Calculated properties

At the PET-MAD-S 1.6 (machine-learned potential) level, the neutral palladium vacancy (VPd) (site 2 of 3) in La2Pd4As3P (P-4m2, tetragonal) (40-atom cell, from the pure elements) shows an E_form of 0.91 eV.